Simulation summary

crystal, symmetry, system, method, remark, formation energy E_f [eV]
Al1 Ge3 La2 Pt4, P-4m2, "neutral vacant platinum site (site 1 of 3), vs. pure elements, 30 atoms/cell", PBEsol, -, 1.41
B6 N5 P1, Pmm2, "neutral vacant boron site (site 4 of 4), vs. pure elements, 48 atoms/cell", PBEsol, -, -0.43
ScRhZn4, F-43m, "neutral Sc vacancy, 24-atom cell, from the pure elements", TM, doubtful: it includes the strain energy of another functional's geometry, 4.60
Al3 In3 P1 Sb5, P3m1, "neutral vacant indium site (next to 4 Sb), vs. pure elements, 36 atoms/cell", SOGGA, doubtful, 1.58
B1 Ni6 Sn2, Fm-3m, "neutral vacant nickel site, vs. pure elements, 36 atoms/cell", HSE06, doubtful: it includes the strain energy of another functional's geometry, 0.99
Ca1 La3 Se4, Cmmm, "neutral vacant selenium site (next to 1 Ca and 5 La), vs. pure elements, 32 atoms/cell", PET-OMat-S (machine-learned potential), -, 4.57
As2 Cu1 Ni1 Sr2, P-6m2, "neutral copper-on-arsenic antisite (next to 3 Ni), vs. pure elements, 24 atoms/cell", PET-MAD-S 1.6 (machine-learned potential), -, 3.00
Rb2ZnGe, Cmcm, "neutral Rb interstitial, 32-atom cell, from the pure elements", r²SCAN, -, 1.98
Al3 Co1 Ni3 Pt1, Pm, "neutral vacant aluminum site (site 1 of 3), vs. pure elements, 24 atoms/cell", r²SCAN, -, 2.81
Ga2 Pd1 Rh1 Sc4, R-3m, "neutral vacant rhodium site, vs. pure elements, 32 atoms/cell", PBEsol, doubtful: the cell's symmetry or starting geometry may have kept it from a lower structure, 2.18
In1 Ru3 Ta2, P4/mmm, "neutral vacant indium site, vs. pure elements, 24 atoms/cell", HSE06, doubtful: it includes the strain energy of another functional's geometry, 0.98
F4 Pd1 Zn1, I-4, "neutral vacant palladium site, vs. pure elements, 24 atoms/cell", r²SCAN, doubtful: it includes the strain energy of another functional's geometry, 2.31
Al3 In5 N8, Pm, "neutral vacant indium site (site 1 of 4), vs. pure elements, 32 atoms/cell", PET-OMat-S (machine-learned potential), -, 5.58
Li2MgSi, F-43m, "neutral Mg vacancy, 64-atom cell, from the pure elements", HSE06, doubtful: it includes the strain energy of another functional's geometry, -0.50
Cd1 S2 Se2 Zn3, Pm, "neutral sulfur-on-cadmium antisite, vs. pure elements, 32 atoms/cell", LDA, doubtful: it includes the strain energy of another functional's geometry, 2.99
Ba1 Pt1 Si3, I4mm, "neutral vacant platinum site, vs. pure elements, 25 atoms/cell", PET-OMat-S (machine-learned potential), -, 3.49
In2 Mg4 N1, I41/amd, "neutral vacant indium site, vs. pure elements, 28 atoms/cell", PBEsol, -, 1.33
LaRuIn5, P4/mmm, "neutral La vacancy, 28-atom cell, from the pure elements", PBEsol, -, 3.42
Au8 In3 La3, P-1, "neutral gold-on-lanthanum antisite (17-fold site), vs. pure elements, 28 atoms/cell", HSE06, doubtful: it includes the strain energy of another functional's geometry, 3.37
Al1 B1 Ba2 Pd6, C2/m, "neutral barium interstitial, vs. pure elements, 30 atoms/cell", PBEsol, -, 1.85
Nb5 Si6 Ti5, Cm, "neutral vacant silicon site (site 2 of 4), vs. pure elements, 48 atoms/cell", MACE-MPA-0 (machine-learned potential), -, 3.63
Al1 Fe1 Sc1, Amm2, "neutral vacant iron site (site 1 of 3), vs. pure elements, 36 atoms/cell", PBEsol, -, 2.75
In1 N8 Sc1 Y6, P2/m, "neutral indium-on-yttrium antisite (site 3 of 4), vs. pure elements, 32 atoms/cell", r²SCAN+SOC, doubtful: it includes the strain energy of another functional's geometry, 4.22
WMo3S3Se5, Cm, "neutral S-on-Mo antisite (next to 2 S and 4 Se), 24-atom cell, from the pure elements", r²SCAN+rVV10, doubtful: it includes the strain energy of another functional's geometry, 5.61